First-principles data

A neutral Mg interstitial in MgCu6O8 (Fm-3m) (30-atom cell, from the pure elements) was studied in PET-OMAD-S (machine-learned potential), where its formation enthalpy equals -1.17 eV.
A neutral C vacancy (site 5 of 6) in WMoSi4C6 (P3m1) (48-atom cell, from the pure elements) was studied in TM (remark: doubtful: it includes the strain energy of another functional's geometry), where its formation enthalpy equals 1.62 eV.
A neutral Zn-site vacancy (site 3 of 3) in Cd₄Zn₃Te₇ (Imm2, No. 44) (28-atom cell, chemical potentials of the pure elements) was studied in DFT (LDA) (remark: doubtful: it includes the strain energy of another functional's geometry), where its formation enthalpy equals 2.29 eV.
Within hybrid DFT (HSE06), a neutral Pd-site vacancy (site 3 of 3) in Ba₂SrPd₄Sn₃ (P4̄m2, No. 115) (30-atom cell, chemical potentials of the pure elements) (remark: doubtful: it includes the strain energy of another functional's geometry) is found to have a formation enthalpy of 1.36 eV.
Within r2SCAN+rVV10, a neutral O vacancy (next to 1 Ta and 1 Ti) in K3TiTa2O9 (P-3m1) (30-atom cell, from the pure elements) is found to have a formation enthalpy of 0.10 eV.
A neutral Cd-site vacancy (next to 4 Te) in Cd₄Zn₃Se₂Te₅ (R3m, No. 160) (42-atom cell, chemical potentials of the pure elements) was studied in r2SCAN+rVV10 (remark: doubtful: it includes the strain energy of another functional's geometry), where its formation enthalpy equals 2.38 eV.
A neutral Zn-site vacancy in Ca₄ZnAl (P4/mmm, No. 123) (24-atom cell, chemical potentials of the pure elements) was studied in DFT (LDA) (remark: doubtful: it includes the strain energy of another functional's geometry), where its formation enthalpy equals 1.05 eV.
A neutral Tc antisite on the Li site in LiTcF₆ (Fm3̄m, No. 225) (32-atom cell, chemical potentials of the pure elements) was studied in DFT (r2SCAN), where its formation enthalpy equals 3.63 eV.
Within SevenNet-0 (machine-learned potential), a neutral Al antisite on the Au site (9-fold site) in Sr₂Au₂Al (C2/m, No. 12) (30-atom cell, chemical potentials of the pure elements) is found to have a formation enthalpy of 1.11 eV.
A neutral As vacancy in BiAs3 (R-3m) (32-atom cell, As-rich) was studied in DFT (LDA), where its formation enthalpy equals 1.02 eV.
A neutral Nb-site vacancy in NbMo₆ (R3̄, No. 148) (Nb-rich case, periodic cell with 35 atoms) was studied in r2SCAN+D3(BJ)-ATM, where its formation enthalpy equals 3.83 eV.
Within OFR2, a neutral Sn antisite on the Pt site (site 2 of 5) in Pt₁₂GaSn₃ (P4/mmm, No. 123) (32-atom cell, chemical potentials of the pure elements) (remark: doubtful: it includes the strain energy of another functional's geometry) is found to have a formation enthalpy of 2.45 eV.
Within rVV10, a neutral Mo-site vacancy in ordered W₀.₇₅Mo₀.₂₅SSe₀.₅Te₀.₅ (P3m1, No. 156) (48-atom cell, chemical potentials of the pure elements) (remark: doubtful) is found to have a formation enthalpy of 5.60 eV.
A neutral Y antisite on the In site (site 1 of 3) in ordered YSc₁.₅In₁.₅N₄ (P4̄m2, No. 115) (32-atom cell, chemical potentials of the pure elements) was studied in r2SCAN+D3(BJ)-ATM, where its formation enthalpy equals -4.23 eV.
A neutral Hf-site vacancy (next to 12 Al and 4 Hf) in Hf₃NbAl₈ (R3m, No. 160) (48-atom cell, chemical potentials of the pure elements) was studied in DFT (r2SCAN), where its formation enthalpy equals 3.07 eV.
Within DFT (PBEsol), a neutral N vacancy (4-fold site) in LaCoN3 (P-1) (30-atom cell, from the pure elements) (remark: doubtful: the cell isn't fully relaxed) is found to have a formation enthalpy of 1.81 eV.
Within MS0, a neutral W vacancy in V2W (Fd-3m) (24-atom cell, W-rich) is found to have a formation enthalpy of 5.81 eV.
Neutral H in an interstitial position in Rb₂Pt₃S₄ (Fmmm, No. 69) (36-atom cell, chemical potentials of the pure elements) was studied in DFT (r2SCAN), where its formation enthalpy equals 1.56 eV.
A neutral Te-site vacancy (site 5 of 5) in ordered Hf₀.₂Ti₀.₈Te₂ (P3̄m1, No. 164) (45-atom cell, chemical potentials of the pure elements) was studied in r2SCAN+D3(BJ), where its formation enthalpy equals 2.34 eV.
A neutral N-site vacancy in In₄NP₃ (Pmm2, No. 25) (32-atom cell, chemical potentials of the pure elements) was studied in hybrid DFT (HSE06) (remark: doubtful: it includes the strain energy of another functional's geometry), where its formation enthalpy equals 0.74 eV.
A neutral Ga-site vacancy in LaCuZnGa₂ (I4̄m2, No. 119) (25-atom cell, chemical potentials of the pure elements) was studied in hybrid DFT (HSE06) (remark: doubtful: it includes the strain energy of another functional's geometry), where its formation enthalpy equals 1.98 eV.
A neutral Pt antisite on the Hf site in HfPt₅Al (P4/mmm, No. 123) (28-atom cell, chemical potentials of the pure elements) was studied in DFT (r2SCAN), where its formation enthalpy equals 5.45 eV.
Within hybrid DFT (HSE06), neutral H in an interstitial position in ScZr₄N (P1̄, No. 2) (36-atom cell, chemical potentials of the pure elements) (remark: doubtful: it includes the strain energy of another functional's geometry) is found to have a formation enthalpy of -1.10 eV.
Within DFT (PBEsol), a neutral Nb vacancy (site 2 of 6) in Nb3Te5 (P1) (32-atom cell, Te-rich) is found to have a formation enthalpy of -1.30 eV.